First-principles data

| Compound | Case | Method | Remark | F 1s binding energy shift relative to F bonded to H in gas-phase HF [eV] |
|---|---|---|---|---|
| bare amorphous HfO2 substrate | F atom (bonded to Hf of the surface) of reacted HF (split into F (on Hf) and H (on O)), areal coverage of 0.84 per square nanometer | PBEsol ΔSCF on r2SCAN+rVV10 geometries | not checked against measurements; one small patch, and a learned potential made the glass; other products may be lower | -4.64 |